DFT results

Formula; System; Method; Remark; Result
reaction of SiHF(SiH3)2 with HOCl in water to give HCl and SiHF(SiH3)(OSiH3); undissociated molecules at 1 mol/L in pure water, no explicit solvent; ωB97M-V/SMD//B3LYP-D4; checked against only a few measurements; "ΔrG(25 °C) -442.7 kJ/mol; electronic reaction energy -449.9 kJ/mol"
aqueous reaction HF + H16GeSi9 (SMILES [SiH2]1[SiH]2[SiH2][SiH]3[SiH2][SiH]1[SiH2][GeH]([SiH2]2)[SiH2]3) → H17FGeSi9 (SMILES F[SiH2][SiH]1[SiH2][SiH]2[SiH2][GeH2][SiH2][SiH]([SiH2]1)[SiH2]2); undissociated molecules at 1 mol/L in pure water, no explicit solvent; ωB97M-V/C-PCM//B3LYP-D4; checked against only a few measurements; ΔrG(25 °C) -43.5 kJ/mol